Calculated properties

Calculations on stannite Cu2CdSnS4 (I-42m) with r2SCAN meta-GGA yield a modulus of rigidity (G) of 26 GPa and a Young's modulus E of 69 GPa.

Calculations on chalcopyrite LiInSe2 (I-42d) with HSEsol yield a computed band gap of 2.6 eV. As measured, LiInSe2 (Pna21) has a band gap of 2.86 eV.

With r2SCAN meta-GGA, we obtain for orthorhombic ZnSiN2 (Pna21) a net spin moment of 0.0 μ_B/atom.

With r2SCAN meta-GGA, we obtain for MgCo7 (Fm-3m) an atomic volume of 11 Å³/atom.

Calculations on Ce2(CN2)N2 (C2/m) (spin-restricted) with r2SCAN+rVV10 yield an E_form of -1.2 eV/atom.

Calculations on CsZnCoF6 (Imma) with PBEsol+DMFT at 600 K yield a spectral weight on magnetic ions normalised to the total at the poorer edge of the DMFT energy gap, assigned 0 if there is no gap or a broad band sets it of 13 % and an average long-lived magnetic moment of the Co atoms from DMFT of 3.8 μ_B.

Calculations on LuAlO3 (P63/mmc) with DD-r2SCANH with spin-orbit coupling yield a computed band gap of 6.7 eV.

Calculations on FeP2O7 (P21) with r2SCAN+U yield an atomic volume of 14 Å³/atom.

Calculations on LaAu2GaGe (I4mm) with r2SCAN meta-GGA yield an atomic volume of 21 Å³/atom.

Calculations on Ni3Pt (R-3m) with r2SCAN meta-GGA yield a net spin moment of 0.7 μ_B/atom. In the lab, Ni0.75Pt0.25 (alloy) shows a saturation moment per atom of 0.44 μB.

With r2SCAN meta-GGA, we obtain for half-Heusler ZrPtSn a calculated density of 10.37 g/cc, an E_compound − E_competing phases of -267 meV/atom and a cohesive energy per atom of 6.03 eV/atom.

Calculations on SrCuAlS3 (Cmcm) with DD-r2SCANH with spin-orbit coupling yield a computed band gap of 2.4 eV.